Crystal	System	Functional	Remark	Result
a free-standing (111) film of 5 cation layers cut from monoclinic (P21/c) Hf0.5Zr0.5O2	Hf and Zr in alternate planes, at +3% biaxial strain, bare	r²SCAN+rVV10	not checked against measurements	mean cation Bader charge Q$_{B}$ in cation layer 1 from the surface, averaged over the upper and lower faces 2.62 e; mean cation Bader charge Q$_{B}$ in cation layer 2 from the surface, averaged over the upper and lower faces 2.67 e; mean cation Bader charge Q$_{B}$ in cation layer 3 from the surface, averaged over the upper and lower faces 2.66 e
polar o-phase (Pca21) HfO$_{2}$ (011) film with 12 layers of metal ions and vacuum on both sides	polar axis c, 1×2 cell, with 1 × (O²⁻ added on the positive face and O²⁻ taken off on the negative face) per 74 Å² cell	r²SCAN+rVV10	not checked against measurements	mean cation q$_{Bader}$ (cation layer 1 from the +P face) 2.58 e; mean cation q$_{Bader}$ (cation layer 2 from the +P face) 2.65 e; mean cation q$_{Bader}$ (cation layer 3 from the +P face) 2.66 e; mean cation q$_{Bader}$ (cation layer 4 from the +P face) 2.66 e; mean cation q$_{Bader}$ (cation layer 5 from the +P face) 2.66 e; mean cation q$_{Bader}$ (cation layer 6 from the +P face) 2.66 e
polar o-phase (Pca21) ZrO$_{2}$ (010) film with 7 layers of metal ions and vacuum on both sides	polar axis c, bare	r²SCAN+rVV10	not checked against measurements	mean Bader charge of the cations in cation layer 1 from the higher-vacuum-level face 2.60 e; mean Bader charge of the cations in cation layer 2 from the higher-vacuum-level face 2.67 e; mean Bader charge of the cations in cation layer 3 from the higher-vacuum-level face 2.67 e; mean Bader charge of the cations in cation layer 4 from the higher-vacuum-level face 2.68 e; mean Bader charge of the cations in cation layer 5 from the higher-vacuum-level face 2.68 e; mean Bader charge of the cations in cation layer 6 from the higher-vacuum-level face 2.67 e